Simulation summary

rev-vdW-DF2 gives CCHC(C)O* dissociation into CCHCO* and C* on Ru(10-15) a C-C distance in the transition state (breaking bond) of 2.09 Å, a magnitude of the transition state's imaginary frequency (rigid slab) of 234 cm-1, a net Bader charge on the adsorbate in the transition state of -1.48 e and a zero-point correction to the forward barrier of -0.04 eV.